Calculated properties

Compound  Symmetry  Case  Method  Remark  Result
Cu<sub>2</sub>AgMg(100) slab  I-4m2  film thickness 7.7 Å  PBEsol  -  vacuum work function 4.1 eV
Al<sub>2</sub>Ti<sub>6</sub>N  P-3m1  point defect Zn<sub>Al</sub>, 1/6 substitution  r2SCAN+SOC  -  ΔE<sub>sub</sub> 0.7 eV
theta-Al2O3  C2/m  Cr substituting for Al (6-fold site), 1 in 12  GAM  doubtful: differences from other cells or methods may come from unequal k-meshes, smearings or other settings  largest atomic spin magnetic moment 2.969 μB
SrMnSi  P4/nmm  (100) surface, 7.9 Å film  PBEsol  -  magnetization M 0.6 μB per atom
Ag<sub>2</sub>Pd<sub>9</sub>Fe  P4/mmm  neutral point defect Pd<sub>Ag</sub>, 24-site supercell  r2SCAN  -  average outward displacement of the defect's nearest neighbors -0.014 angstrom; max. displacement of host atoms 0.022 angstrom
MgK<sub>2</sub>C<sub>2</sub>O<sub>6</sub>  R-3m  point defect B<sub>C</sub>, 1/8 substitution  PBEsol  doubtful: the moment doesn't fit the electron count, so bands are partly filled on this k-mesh  total spin moment per cell 0.841 μB; largest atomic spin magnetic moment 0.156 μB
PdRhLa<sub>2</sub>Ge<sub>4</sub>(110) slab  Amm2  film thickness 4.6 Å  r2SCAN  -  vacuum work function 3.7 eV
IrPd2Zn5  I4/mmm  -  PBEsol  -  lowest optical-branch frequency at the BZ center (negative for an imaginary mode) 88.81 cm⁻¹
monoclinic barium bismuthate  C2/m  point defect Mn<sub>Bi</sub> (site 1 of 2), 1/6 substitution  r2SCAN  doubtful: it includes the strain energy of another functional's geometry  ΔE<sub>sub</sub> -2.1 eV
InYSe<sub>3</sub>(010) slab  P2<sub>1</sub>/m  film thickness 6.2 Å  HSE12  -  calculated band gap 2.7 eV
NiVP  P-62m  point defect As<sub>P</sub> (3-fold site), 1/9 substitution  r2SCAN  -  lattice constant a 5.824 angstrom; cell length c 3.554 angstrom; avg. dopant–NN distance (3 neighbors) 2.268 angstrom; change in average atomic volume 1.250 %
Zr7C2N5  C2/m  -  OFR2  -  mean density of states in a window of roughly ±0.4 eV centred on E<sub>F</sub> 0.281 states/eV per atom